## Cd4ZnTe5 (space group R3m)
phonons at Γ and the response to a field (r²SCAN+rVV10) results
DC dielectric constant specified in the AMSET settings: 10.6
effective polar-optical-phonon (POP) energy: 21 meV

## Rb2Sn2S3 (space group P21/c), temperature: 600, bands: hse06, carriers: holes, doping: 19
phonons at Γ and the response to a field (r²SCAN+rVV10) results
DC dielectric constant specified in the AMSET settings: 10.3
effective polar-optical-phonon (POP) energy: 19 meV

## β-lithium gallate
phonons at Γ and the response to a field (r²SCAN+rVV10) results
DC dielectric constant specified in the AMSET settings: 6.5
effective polar-optical-phonon (POP) energy: 82 meV

## InSbS3 (space group P21/m)
phonons at Γ and the response to a field (r²SCAN+rVV10) results
DC dielectric constant specified in the AMSET settings: 65.6
effective polar-optical-phonon (POP) energy: 29 meV

## Cu<sub>2</sub>GaBSe<sub>4</sub> (space group I-4)
phonons at Γ and the response to a field (r²SCAN) results
DC dielectric constant specified in the AMSET settings: 10.9
effective polar-optical-phonon (POP) energy: 31 meV

## sodium copper iodide (Na<sub>5</sub>CuI<sub>4</sub>) (space group I4/mmm), temperature: 300, bands: hse06, carriers: holes, doping: 19
phonons at Γ and the response to a field (r²SCAN+rVV10) results
DC dielectric constant specified in the AMSET settings: 9.4
effective polar-optical-phonon (POP) energy: 15 meV

## ottemannite tin sesquisulfide, temperature: 300, bands: hse06, carriers: electrons, doping: 19
phonons at Γ and the response to a field (r²SCAN+rVV10) results
DC dielectric constant specified in the AMSET settings: 19.0
effective polar-optical-phonon (POP) energy: 25 meV

## yttrium(III) telluride (space group Fddd)
phonons at Γ and the response to a field (r²SCAN+rVV10) results
DC dielectric constant specified in the AMSET settings: 16.5
effective polar-optical-phonon (POP) energy: 23 meV

## La1 Rb1 S4 (space group P4/nbm)
phonons at Γ and the response to a field (r²SCAN) results
DC dielectric constant specified in the AMSET settings: 9.1
effective polar-optical-phonon (POP) energy: 23 meV

## GaSbS<sub>4</sub> (space group P2/m)
phonons at Γ and the response to a field (r²SCAN+rVV10) results
DC dielectric constant specified in the AMSET settings: 15.9
effective polar-optical-phonon (POP) energy: 38 meV

## magnesium cadmium sulfide (Mg<sub>3</sub>CdS<sub>4</sub>) (space group P-43m)
phonons at Γ and the response to a field (r²SCAN) results
DC dielectric constant specified in the AMSET settings: 6.8
effective polar-optical-phonon (POP) energy: 46 meV

## magnesium hafnium nitride (MgHfN<sub>2</sub>) (space group I4<sub>1</sub>/amd)
phonons at Γ and the response to a field (r²SCAN) results
DC dielectric constant specified in the AMSET settings: 42.9
effective polar-optical-phonon (POP) energy: 80 meV